DFT results

Q: What does ωB97X-D3(BJ) give for the transition state of the gas-phase oxidative addition Ir(MeCp) + H2S → IrH(MeCp)(SH) (singlet path)?
A: The S-H distance (breaking bond) is 1.40 Å, the S-H Mayer bond order (breaking bond) is 0.82, the Ir-S distance (forming bond) is 2.22 Å, the Ir-S Mayer bond order (forming bond) is 1.01, the Ir-H distance (forming bond) is 2.15 Å and the Ir-H Mayer bond order (forming bond) is 0.15.